DFT results

Formula, System, Method, Remark, Ground-state QTAIM charge of Rh [e], "Bader charge on Rh in the core-hole state, including the charge of the hole [e]", max–min spread in initial-state Rh 3d5/2 chemical shifts among like atoms [eV]
adsorbate-free Rh (111) facet, "surface Rh atom (bonded to 9 Rh, and to F of the adsorbate; level with the adsorbate-free surface's top heavy atom; one of 6 alike) beside reacted XeF2 (split into Xe (on Rh) and 2 × F (on Rh)), coverage 1.01 per nm²", r2SCAN on r2SCAN+rVV10 geometries, other products may be lower, 0.12, -0.01, 0.09